First-principles data

With TPSS, we obtain for BeCd2Mg3S8Zn2 (Cmm2) (remark: doubtful: it includes the strain energy of another functional's geometry) a mixing energy relative to Mg3Cd2Zn3S8 and Mg3Cd2Be3S8 in the Cmm2 structure of -5.522 meV per atom.